Computed values

formula	space group	system	functional	result
Si4Ge3Sn	P3m1	-	GFN1-xTB (tight binding)	DOS within ~0.4 eV of E<sub>F</sub> 0.125 states/eV per atom
AgCuIn<sub>4</sub>	#97	substitutional Cd on the Ag site (Cd<sub>Ag</sub>), 1/4 substitution	DFT-PBE	DOS within ~0.4 eV of E<sub>F</sub> 0.358 states/eV per atom
CHf<sub>2</sub>N<sub>2</sub>Nb	#25	-	DFT-PBE	DOS within ~0.4 eV of E<sub>F</sub> 0.295 states/eV per atom
RhCoAl2	P4/mmm	-	DFT-PBEsol	DOS within ~0.4 eV of E<sub>F</sub> 0.381 states/eV per atom; spin polarization ratio near the Fermi energy 9.13 %; modulus of rigidity (Hill average) 115.6 GPa; Young's modulus (Voigt–Reuss–Hill average) 291.3 GPa; single-crystal elastic constant C11 319.1 GPa; single-crystal elastic constant C12 146.2 GPa
HfSSe<sub>3</sub>Sn<sub>2</sub>Te<sub>2</sub>	-	freestanding sheet	DFT-PBE	DOS within ~0.4 eV of E<sub>F</sub> 0.211 states/eV per atom
CSi<sub>4</sub>Sn	#156	neutral Sn-on-Si antisite (Sn<sub>Si</sub>) (next to 1 Si and 3 Sn), 24-atom supercell, -1.6% in-plane biaxial strain, (0001)-oriented in the ordered crystal's frame	DFT (LDA)	DOS within ~0.4 eV of E<sub>F</sub> 0.266 states/eV per atom
AlCu	#187	-	r2SCAN+SOC	DOS within ~0.4 eV of E<sub>F</sub> 0.231 states/eV per atom
CrMo3FeCoB4	Pm	-	DFT-PBEsol	DOS within ~0.4 eV of E<sub>F</sub> 0.738 states/eV per atom; spin polarization ratio near the Fermi energy -7.56 %; max. atomic spin moment m<sub>s</sub> 1.725 μB
copper	-	Ni substitutional (Ni<sub>Cu</sub>), 1/27 substitution	DFT-PBE	DOS within ~0.4 eV of E<sub>F</sub> 0.308 states/eV per atom
silicon carbide	#51	substitutional Al on the Si site (Al<sub>Si</sub>) (next to 4 C), 1/16 substitution	DFT-r2SCAN	DOS within ~0.4 eV of E<sub>F</sub> 0.094 states/eV per atom
Al<sub>2</sub>CuRh	#25	substitutional Zn on the Cu site (Zn<sub>Cu</sub>) (site 1 of 3), 1/6 substitution	DFT-r2SCAN	DOS within ~0.4 eV of E<sub>F</sub> 0.292 states/eV per atom
D022 niobium trialuminide	-	substitutional Hf on the Nb site (Hf<sub>Nb</sub>), 1/9 substitution	DFT-PBE	DOS within ~0.4 eV of E<sub>F</sub> 0.187 states/eV per atom